Q: What does HSE06 give for Nb₂SiTe₄ (space group P-1, triclinic)?
A: The calculated smallest direct gap is 0.64 eV.

Q: What does RPBE give for the (110) surface plane of Mg₂Ir₅B₂As (space group P4/mbm, tetragonal)?
A: The ΔE_CO* (RPBE) is -1.12 eV.

Q: What does r2SCAN, against HSE06's band edges give for Co substituting for Al (Co_Al) in yttrium aluminum monoclinic (space group P2₁/c, monoclinic)?
A: The donor ionization energy ΔE_D from the conduction band edge is 4.25 eV, the E_A − E_V is 3.36 eV, the depth of the defect's deepest level from the nearer band edge is 2.67 eV, the defect emission peak energy is 2.30 eV and the classical capture barrier is 1.24 eV.

Task: estimate the r2SCAN+rVV10 result for Zr₅Sb₃ (space group P6₃/mcm, hexagonal).
Answer: Wulff shape elongation 1, flatness of the Wulff construction 1.11, relative area of the most exposed facet family in the Wulff construction 28 %, mean surface energy of the equilibrium morphology 1.453 J/m2, E_form (5 nm NP) -0.544 eV per atom and sphericity (Wulff construction) 0.97